DFT results

PBE gives Au4Al5Ga3 in P-43m a unit-cell parameter a of 6.088 angstrom, a calculated density of 8.331 g/cm^3 and an average distance from each atom to its closest neighbor of 2.625 angstrom.

PW91 gives BSb in I4/mmm, No. 139 (remark: doubtful) a density of electronic states g(E) within roughly 0.4 eV on either side of the Fermi level of 0.418 states/eV per atom.

PBEsol predicts that AgLiCl2 in P4/mmm, No. 123 has a unit-cell parameter a of 3.269 angstrom, a c-axis lattice parameter of 6.630 angstrom, a calculated density of 4.354 g/cm^3 and an average distance from each atom to its closest neighbor of 2.825 angstrom.

HSE06 predicts that a nanosheet of WO2 has an ionization energy of 7.0 eV.

SevenNet-l3i5 (machine-learned potential) predicts that SiSn in P63mc, No. 186 has an E_form of 0.2 eV/atom.

MACE-MPA-0 (machine-learned potential) predicts that Ga2FeMnF10 in C2/m, No. 12 (under biaxial strain of -3% in the (001) plane) has an average volume per atom of 13 Å³/atom.

PBEsol gives Al2GaGdO6 in Cm, No. 8 a maximum spin magnetic moment on a single atom of 6.768 μ_B.

PET-OMat-S (machine-learned potential) gives HgCdS2 in R3m, No. 160 an E_form of -0.4 eV/atom.